At the r2SCAN level, Y2SbTe (Fd-3m) shows a volume of 29.7 Å³ per atom.
At the r2SCAN level, Hg6S2Se3Te (Pm) (remark: doubtful) shows an energy of formation of -0.20 eV per atom.
According to PBEsol, rhombohedral Rb$_2$MoWCl$_{12}$ (R$\bar{3}$m, no. 166) (ε$_{biax}$ = +4.5% in the (0001) plane, all other strains zero) has a spin polarisation near the Fermi level of 67.48 %, a largest spin moment on one atom of 1.069 μB, an energy relative to the unstrained cell of 4.996 meV/atom and a mean in-plane stress, positive in tension of 0.612 GPa.
According to GW (G0W0 from PBE), trigonal HfSnSe$_4$ (P$\bar{3}$m1, no. 164) has a theoretical smallest direct gap of 1.589 eV.
At the SevenNet-0 (machine-learned potential) level, elpasolite Rb$_2$KYF$_6$ (Fm$\bar{3}$m, no. 225) (remark: without LO-TO splitting) shows a top optical phonon of 486 cm⁻¹.
At the optB88-vdW level, trigonal Co$_2$Ga$_2$Se$_5$ (P$\bar{3}$m1, no. 164) (under 4.5 GPa) shows a volume of 20.0 Å³ per atom.
According to MACE-MPA-0 (machine-learned potential), orthorhombic KBa$_2$BiO$_5$ (Immm, no. 71) ((010) plane strained biaxially by -1.5%) has an energy relative to the unstrained cell of 4.161 meV/atom and a mean in-plane stress, positive in tension of -2.272 GPa.
At the LDA level, orthorhombic Ba$_3$SrGe$_2$O$_8$ (Amm2, no. 38) (remark: doubtful: it includes the strain energy of another functional's geometry) shows an energy of formation of -2.90 eV per atom.
At the EAM (force field) level, AuAg (R-3m) shows a volume of 16.8 Å³ per atom.
According to PET-OMat-S (machine-learned potential), Rh5MgAl4 (P4/mmm) has a shear modulus (Hill average) of 97.26 GPa, a Young's modulus (Hill average) of 244.6 GPa, an elastic constant C11 of 304.3 GPa, an elastic constant C12 of 109.0 GPa, an elastic constant C13 of 102.8 GPa and an elastic constant C33 of 275.2 GPa.
At the r2SCAN level, tetragonal Fe$_4$Pd$_4$Ni$_5$ (I4/m, no. 87) shows a theoretical band gap of 0.00 eV.
At the LDA level, trigonal TaPt$_2$S$_2$Se$_4$ (P3m1, no. 156) (uniaxial strain ∥ [11$\bar{2}$0]: +2%) shows a density of states within about 0.2 eV of the Fermi level of 0.284 states/eV per atom.